First-principles data

We ran r2SCAN+rVV10 on t-phase HfO2 (space group P42/nmc) with 12.5 cation% Sc and 6.25 cation% W (fully relaxed Hf26Sc4W2O64 supercell, one special quasi-random structure) (remark: the tetragonal cell is distorted, and is tetragonal only on average; the atoms moved further after the cell was relaxed, which leaves some stress) and found that its average Born effective charge of Sc is 4.02 e, its average Born effective charge of Hf is 5.29 e, its average Born effective charge of W is 6.63 e and its average Born effective charge of O is -2.61 e.